* a-As24Ge11.5S38.7Te25.8: HSE (remark: a learned potential made the glass) calculated gap without tail states 1.98 eV
* a-Sb24Ge11.5Se64.5: r2SCAN+D3 (remark: a learned potential made the glass) formation energy -0.178 eV/atom
* amorphous Si50Al36Ca14 oxynitride with 50% N: r2SCAN with HSE06's shift (remark: a learned potential made the glass) calculated Tauc gap 4.89 eV, refractive index at 633 nm 1.824
* amorphous 72.9TiO2-17.6Bi2O3-9.4GeO2 (mol%): r2SCAN+rVV10 (remark: a learned potential made the glass) density 5.652 g/cm³, Young's modulus 83.2 GPa, mean coordination of the cations 5.56, mean bond length 2.058 Å, formation energy -2.66 eV/atom
* a-Ge20Si10Te30Se40: r²SCAN (remark: a learned potential made the glass) static dielectric constant 11.5
* amorphous 50.4Al2O3-42.5GeO2-7.1Y2O3 (mol%): r2SCAN+rVV10 (remark: a learned potential made the glass) density 3.888 g/cm³, Young's modulus 133 GPa, mean coordination of the cations 4.84, mean bond length 1.877 Å, formation energy -2.84 eV/atom
* a-Ge15Te44S36Se5: r2SCAN with HSE06's shift (remark: a learned potential made the glass; this method failed a lab check: Tauc gap, between like materials) calculated Tauc gap 0.945 eV
* amorphous Si64B36 oxynitride with 14% N: r2SCAN+rVV10 (remark: a learned potential made the glass) density 2.166 g/cm³, Young's modulus 62.2 GPa, mean coordination of the cations 3.60, mean bond length 1.567 Å, formation energy -2.51 eV/atom
* amorphous 78HfO2-9.9Lu2O3-12.1ZrO2 (mol%): r2SCAN with HSE06's shift (remark: a learned potential made the glass) calculated Tauc gap 5.33 eV, refractive index at 633 nm 2.089
* a-Ge35As24Se41: a learned potential density 4.559 g/cm³, number density 36.23 atoms/nm³, mean coordination 2.961
* amorphous 45.5SiO2-40.9MgO-13.6Al2O3 (mol%): r²SCAN (remark: a learned potential made the glass) static dielectric constant 6.76
* a-Ge25Se38Te37: r2SCAN with HSE06's shift (remark: a learned potential made the glass) refractive index at 1550 nm 3.153
* amorphous 66.7SiO2-18.7Y2O3-14.7Al2O3 (mol%): r2SCAN with HSE06's shift (remark: a learned potential made the glass) calculated Tauc gap 6.40 eV, refractive index at 633 nm 1.686
* a-Si8C92 (mass density 3.226 g cm⁻³): r²SCAN (remark: a learned potential made the glass) static dielectric constant 10.8
* amorphous Si61B27Ge12 oxide: r²SCAN (remark: a learned potential made the glass) static dielectric constant 3.97
* amorphous 82.5SiO2-9.3ZrO2-3.1B2O3-5.2CaO (mol%): r2SCAN+rVV10 (remark: a learned potential made the glass) density 2.470 g/cm³, Young's modulus 59.2 GPa, mean coordination of the cations 4.14, mean bond length 1.717 Å, formation energy -3.01 eV/atom
* a-B64N36 (mass density 2.795 g cm⁻³): r2SCAN+rVV10 (remark: a learned potential made the glass) Young's modulus 447 GPa, mean coordination 4.05, mean bond length 1.618 Å, formation energy -0.558 eV/atom, pressure 2.8 GPa
* a-Sb26Ge18S56: r2SCAN with HSE06's shift (remark: a learned potential made the glass) refractive index at 1550 nm 2.732
* amorphous 42.7La2O3-16.2Nb2O5-29.1SiO2-12Bi2O3 (mol%): r2SCAN+rVV10 (remark: a learned potential made the glass) density 5.852 g/cm³, Young's modulus 71.3 GPa, mean coordination of the cations 6.00, mean bond length 2.278 Å, formation energy -3.18 eV/atom
* amorphous Ti50Pb40Ba10 oxide: r2SCAN with HSE06's shift (remark: a learned potential made the glass) calculated Tauc gap 3.55 eV, refractive index at 633 nm 2.324
* a-Si0.63Al0.27B0.1O0.591N0.816: r2SCAN+rVV10 (remark: a learned potential made the glass) density 2.884 g/cm³, Young's modulus 190 GPa, mean coordination of the cations 3.99, mean bond length 1.727 Å, formation energy -1.84 eV/atom
* a-Si0.59Al0.29Y0.12O1.305N0.326: a learned potential density 2.953 g/cm³, number density 77.33 atoms/nm³, mean coordination of the cations 4.358
* amorphous Ga25Si25S50: r2SCAN+rVV10 (remark: a learned potential made the glass) density 2.890 g/cm³, Young's modulus 42.7 GPa, mean coordination 3.18, mean bond length 2.291 Å, formation energy -0.481 eV/atom
* a-Si0.76La0.24O1.253N0.418: r2SCAN+rVV10 (remark: a learned potential made the glass) density 3.728 g/cm³, Young's modulus 101 GPa, mean coordination of the cations 4.74, mean bond length 1.985 Å, formation energy -2.66 eV/atom